{"formula": "Ga4TiV2", "sg": "I4/mmm, no. 139", "xc": "DFT (r2SCAN)", "remark": "doubtful", "ab-plane electron-phonon resistivity at 300 K [micro-ohm cm]": 42.65, "300 K lattice-scattering resistivity along c [micro-ohm cm]": 36.10, "e-ph coupling constant": 0.158, "mean free path of electrons at 300 K [nm]": 9.169}
{"formula": "InNTi2", "sg": "R-3m, no. 166", "xc": "DFT (r2SCAN)", "ab-plane electron-phonon resistivity at 300 K [micro-ohm cm]": 42.33, "300 K lattice-scattering resistivity along c [micro-ohm cm]": 38.60, "e-ph coupling constant": 0.643, "mean free path of electrons at 300 K [nm]": 5.669}
{"formula": "CuSc2Si2", "sg": "P4/mbm, no. 127", "case": "on the lattice of Sc2AgSi2", "xc": "DFT (r2SCAN)", "ab-plane electron-phonon resistivity at 300 K [micro-ohm cm]": 46.92, "300 K lattice-scattering resistivity along c [micro-ohm cm]": 51.86, "e-ph coupling constant": 0.598, "mean free path of electrons at 300 K [nm]": 3.771}
{"formula": "AgAuPdY", "sg": "I-4m2, no. 119", "xc": "DFT (r2SCAN)", "ab-plane electron-phonon resistivity at 300 K [micro-ohm cm]": 15.95, "300 K lattice-scattering resistivity along c [micro-ohm cm]": 20.48, "e-ph coupling constant": 0.342, "mean free path of electrons at 300 K [nm]": 10.79}
{"formula": "Mo3Sb2Ta3", "sg": "R32, no. 155", "xc": "DFT (r2SCAN)", "ab-plane electron-phonon resistivity at 300 K [micro-ohm cm]": 29.75, "300 K lattice-scattering resistivity along c [micro-ohm cm]": 28.65, "e-ph coupling constant": 0.475, "mean free path of electrons at 300 K [nm]": 4.897}
{"formula": "CCdHf2", "sg": "R3m, no. 160", "case": "on the lattice of Hf2CSn", "xc": "DFT (r2SCAN)", "ab-plane electron-phonon resistivity at 300 K [micro-ohm cm]": 26.18, "300 K lattice-scattering resistivity along c [micro-ohm cm]": 88.86, "e-ph coupling constant": 0.473, "mean free path of electrons at 300 K [nm]": 4.905}
{"formula": "RuPt2Au", "sg": "P4/mmm", "xc": "DFT (r2SCAN)", "ab-plane electron-phonon resistivity at 300 K [micro-ohm cm]": 14.36, "300 K lattice-scattering resistivity along c [micro-ohm cm]": 19.28, "e-ph coupling constant": 0.489, "mean free path of electrons at 300 K [nm]": 5.421}
{"formula": "NOZr3", "sg": "R32, no. 155", "xc": "DFT (r2SCAN)", "ab-plane electron-phonon resistivity at 300 K [micro-ohm cm]": 101.8, "300 K lattice-scattering resistivity along c [micro-ohm cm]": 65.20, "e-ph coupling constant": 0.489, "mean free path of electrons at 300 K [nm]": 3.086}
{"formula": "IrRu", "sg": "P4/nmm, no. 129", "xc": "DFT (r2SCAN)", "ab-plane electron-phonon resistivity at 300 K [micro-ohm cm]": 7.566, "300 K lattice-scattering resistivity along c [micro-ohm cm]": 9.219, "e-ph coupling constant": 0.593, "mean free path of electrons at 300 K [nm]": 5.954}
{"formula": "Sb2Ti", "sg": "P4/nmm, no. 129", "xc": "DFT (PBEsol)", "ab-plane electron-phonon resistivity at 300 K [micro-ohm cm]": 46.48, "300 K lattice-scattering resistivity along c [micro-ohm cm]": 255.4, "e-ph coupling constant": 0.624, "mean free path of electrons at 300 K [nm]": 3.674}
{"formula": "Si2CGe", "sg": "P63mc", "xc": "DFT (PBEsol)", "ab-plane electron-phonon resistivity at 300 K [micro-ohm cm]": 38.50, "300 K lattice-scattering resistivity along c [micro-ohm cm]": 82.51, "e-ph coupling constant": 0.492, "mean free path of electrons at 300 K [nm]": 5.472}
{"formula": "Ag5CaIn", "sg": "I-4m2, no. 119", "xc": "DFT (r2SCAN)", "ab-plane electron-phonon resistivity at 300 K [micro-ohm cm]": 15.75, "300 K lattice-scattering resistivity along c [micro-ohm cm]": 17.38, "e-ph coupling constant": 0.401, "mean free path of electrons at 300 K [nm]": 9.820}
{"formula": "MoNi2Ru", "sg": "I-4m2, no. 119", "xc": "DFT (r2SCAN)", "ab-plane electron-phonon resistivity at 300 K [micro-ohm cm]": 24.16, "300 K lattice-scattering resistivity along c [micro-ohm cm]": 21.35, "e-ph coupling constant": 0.416, "mean free path of electrons at 300 K [nm]": 4.952}
{"formula": "Au2Ga2Sn", "sg": "P-3m1, no. 164", "xc": "DFT (r2SCAN)", "ab-plane electron-phonon resistivity at 300 K [micro-ohm cm]": 18.13, "300 K lattice-scattering resistivity along c [micro-ohm cm]": 21.65, "e-ph coupling constant": 1.184, "mean free path of electrons at 300 K [nm]": 4.682}
{"formula": "PdNiGe", "sg": "P4/nmm", "case": "+1% uniaxial strain along [001], other dimensions held", "xc": "DFT (PBEsol)", "ab-plane electron-phonon resistivity at 300 K [micro-ohm cm]": 12.34, "300 K lattice-scattering resistivity along c [micro-ohm cm]": 12.98, "e-ph coupling constant": 0.124, "mean free path of electrons at 300 K [nm]": 24.96}
{"formula": "AsIn3NSb", "sg": "P3m1, no. 156", "xc": "DFT (PBEsol)", "remark": "doubtful", "ab-plane electron-phonon resistivity at 300 K [micro-ohm cm]": 87.67, "300 K lattice-scattering resistivity along c [micro-ohm cm]": 247.8, "e-ph coupling constant": 0.422, "mean free path of electrons at 300 K [nm]": 5.825}
{"formula": "CaGe2NiSi", "sg": "I4mm, no. 107", "xc": "DFT (r2SCAN)", "ab-plane electron-phonon resistivity at 300 K [micro-ohm cm]": 16.83, "300 K lattice-scattering resistivity along c [micro-ohm cm]": 23.31, "e-ph coupling constant": 0.448, "mean free path of electrons at 300 K [nm]": 8.620}
{"formula": "CuLaSr2", "sg": "P4mm, no. 99", "xc": "DFT (r2SCAN)", "ab-plane electron-phonon resistivity at 300 K [micro-ohm cm]": 129.3, "300 K lattice-scattering resistivity along c [micro-ohm cm]": 111.4, "e-ph coupling constant": 0.771, "mean free path of electrons at 300 K [nm]": 2.083}
{"formula": "AuZnAl4", "sg": "I41/amd", "case": "on the lattice of NiZnAl4", "xc": "DFT (r2SCAN)", "ab-plane electron-phonon resistivity at 300 K [micro-ohm cm]": 5.927, "300 K lattice-scattering resistivity along c [micro-ohm cm]": 6.706, "e-ph coupling constant": 0.232, "mean free path of electrons at 300 K [nm]": 26.93}
{"formula": "Al2Mo", "sg": "P4/mmm, no. 123", "lab value": "Al2Mo (phase not stated): resistivity 241 μΩ cm (293 K)", "xc": "DFT (PBEsol)", "ab-plane electron-phonon resistivity at 300 K [micro-ohm cm]": 18.50, "300 K lattice-scattering resistivity along c [micro-ohm cm]": 24.44, "e-ph coupling constant": 0.294, "mean free path of electrons at 300 K [nm]": 8.130}
{"formula": "Sc3NiAl5", "sg": "P-62m", "case": "on the lattice of La3NiAl5", "xc": "DFT (r2SCAN)", "ab-plane electron-phonon resistivity at 300 K [micro-ohm cm]": 43.20, "300 K lattice-scattering resistivity along c [micro-ohm cm]": 72.30, "e-ph coupling constant": 0.307, "mean free path of electrons at 300 K [nm]": 6.210}
{"formula": "Ba2CaSr", "sg": "P4mm, no. 99", "xc": "DFT (PBEsol)", "remark": "doubtful", "ab-plane electron-phonon resistivity at 300 K [micro-ohm cm]": 90.41, "300 K lattice-scattering resistivity along c [micro-ohm cm]": 95.28, "e-ph coupling constant": 0.248, "mean free path of electrons at 300 K [nm]": 4.662}
{"formula": "Al2HfSi", "sg": "I-4m2, no. 119", "xc": "DFT (r2SCAN)", "ab-plane electron-phonon resistivity at 300 K [micro-ohm cm]": 18.92, "300 K lattice-scattering resistivity along c [micro-ohm cm]": 28.77, "e-ph coupling constant": 0.237, "mean free path of electrons at 300 K [nm]": 12.82}
{"formula": "C2PSeTi4", "sg": "P-6m2, no. 187", "xc": "DFT (r2SCAN)", "ab-plane electron-phonon resistivity at 300 K [micro-ohm cm]": 23.62, "300 K lattice-scattering resistivity along c [micro-ohm cm]": 51.94, "e-ph coupling constant": 0.307, "mean free path of electrons at 300 K [nm]": 6.452}